KCe2NbO6 (C2/m) by r²SCAN+U -> volume per atom 15 Å³ per atom